DFT results

compound & symmetry & case & method & result \\
\hline
Ti$_{2}$NbGe$_{6}$ & C222, #21 & - & DFT (PBEsol) & lowest optical-branch frequency at the BZ center (negative for an imaginary mode) 98.41 cm-1; dimensionless electron–phonon coupling λ$_{el}$-ph 0.263; electronic mean free path at T = 300 K 10.43 nm \\
Ti2Nb2C3 & I4/mmm & - & PET-OMat-S (machine-learned potential) & lowest optical-branch frequency at the BZ center (negative for an imaginary mode) 206.1 cm-1 \\
V$_{2}$Fe & P$\bar{3}$m1, #164 & under an applied pressure of 5 GPa & HSE06 hybrid DFT & lowest optical-branch frequency at the BZ center (negative for an imaginary mode) 270.5 cm-1 \\
Y$_{2}$AlInO$_{6}$ & Cm, #8 & (100)-plane biaxial strain: -3% & HSE06 hybrid DFT & lowest optical-branch frequency at the BZ center (negative for an imaginary mode) 90.40 cm-1 \\
La$_{6}$Zr$_{3}$O$_{2}$ & I4/mmm, #139 & - & r2SCAN meta-GGA & lowest optical-branch frequency at the BZ center (negative for an imaginary mode) -34.68 cm-1 \\
CaSc2AlO & P4/mmm & - & HSE06 hybrid DFT & lowest optical-branch frequency at the BZ center (negative for an imaginary mode) 160.7 cm-1 \\
In2GaF5 & I4mm & +2% uniaxial strain along [110] & r2SCAN+rVV10 & lowest optical-branch frequency at the BZ center (negative for an imaginary mode) 47.26 cm-1 \\
V3Mo5 & P4/mmm & -1.5% biaxial strain in the (001) plane & r2SCAN meta-GGA & lowest optical-branch frequency at the BZ center (negative for an imaginary mode) 71.95 cm-1 \\
MgBiO$_{3}$ & R$\bar{3}$, #148 & - & DFT (PBEsol) & lowest optical-branch frequency at the BZ center (negative for an imaginary mode) 97.20 cm-1 \\
VPd$_{2}$Au & P4/mmm, #123 & ε_[100] = -0.75%, uniaxial & HSE06 hybrid DFT & lowest optical-branch frequency at the BZ center (negative for an imaginary mode) 71.97 cm-1 \\
SnTiSe2Te2 & P3m1 & - & rVV10 & lowest optical-branch frequency at the BZ center (negative for an imaginary mode) 18.97 cm-1 \\
wurtzite SiGe & - & under an applied pressure of 1 GPa & HSE06 hybrid DFT & lowest optical-branch frequency at the BZ center (negative for an imaginary mode) 75.63 cm-1 \\